Computed values

Ba6 Ca7 H26 (space group C2/m) | derived from the RPA on formation and cohesion (on r²SCAN's orbitals) | RPA formation energy per H atom -0.816 eV
Ca1 H7 Sc2 (space group I4/mmm) | derived from the RPA on formation and cohesion (on r²SCAN's orbitals) | RPA formation energy per H atom -0.842 eV
cubic perovskite cesium calcium hydride | derived from the RPA on formation and cohesion (on r²SCAN's orbitals) | RPA formation energy per H atom -0.865 eV